## Si3C2Ge (Imm2)
SCAN results
mean density of states in a window of roughly ±0.4 eV centred on EF: 0.123 states/eV per atom

## Ge3Si2C (Cm), As_Ge (next to 1 C), 1/18 substitution
GFN1-xTB (tight binding) results
mean density of states in a window of roughly ±0.4 eV centred on EF: 0.106 states/eV per atom